Computed values

formula	system	functional	remark	result
SiO₂(101) (α-cristobalite, single SiOH: 4.9 nm⁻²)	surface O atom (bonded to H and Si, and to W of the adsorbate; 0.1 Å above the adsorbate-free surface's top heavy atom) beside the adsorbed product of the step W(CO)6 → W(CO)5* + CO, coverage 0.61 per nm²	r2SCAN on r2SCAN+rVV10 geometries	the product may have lower forms	Bader charge of O (ground state) -1.49 e; Bader charge of O (with the core hole, counting its charge) -0.91 e
α-Al₂O₃ with a hydroxylated (11̄02) facet carrying terminal OH at 4.1 nm⁻² and bridged OH at 4.1 nm⁻²	surface O atom (bonded to 2 Al, and to C of the adsorbate; 1.3 Å below the adsorbate-free surface's top heavy atom) beside intact adsorbed acetic acid, coverage 0.82 per nm²	r2SCAN on r2SCAN+rVV10 geometries	a bond of the surface opens	Bader charge of O (ground state) -1.42 e; Bader charge of O (with the core hole, counting its charge) -0.83 e
F-terminated amorphous HfO₂ (6.7 F nm⁻²)	O atom (bonded to H and C, and to Hf of the surface; donating an H bond to O) of intact adsorbed acetylacetone (enol), coverage 0.84 per nm²	r2SCAN on r2SCAN+rVV10 geometries	one small patch, and a learned potential made the glass; the surface is metastable, as it has a lower form	Bader charge of O (ground state) -1.24 e; Bader charge of O (with the core hole, counting its charge) -0.78 e; adsorbate's gain of Bader electrons with the core hole (which overstates the charge transfer) 0.11
hydroxyl-terminated hexagonal La₂O₃(0001) with a surface OH density of 10.0 nm⁻²	O atom (bonded to C, and to La of the surface; accepting an H bond from O) of intact adsorbed HCOOH, coverage 0.83 per nm²	r2SCAN on r2SCAN+rVV10 geometries	one of several forms of this termination; the surface is metastable, as it has a lower form; at best metastable, as a reacted form is lower; a bond of the surface opens; a little less sure, as it converged slowly	Bader charge of O (with the core hole, counting its charge) -0.75 e; adsorbate's gain of Bader electrons with the core hole (which overstates the charge transfer) 0.28